Calculated properties

DFT-r2SCAN run on MnCo3 (space group Fm-3m), (110) surface finished: electron work function = 4.9 eV
DFT-r2SCAN run on (123̄3) Co₂Fe₇ surface (space group P3̄m1, no. 164) finished: electron work function = 4.2 eV
DFT-r2SCAN run on (101̄0) TiNaS₂ surface (space group P6₃/mmc, no. 194) finished: electron work function = 3.4 eV
DFT-PBEsol run on Ba4InSnSb2O12 (space group R-3m), (0001) surface finished: electron work function = 5.0 eV